Computed values

When a La substitutional on Hf paired with a Si substitutional on Hf in monoclinic hafnium dioxide (charge -1) is calculated with r2SCAN meta-GGA, the Bader charge of Hf (one atom 4.8 Å from the defect's centre) is 2.64 e.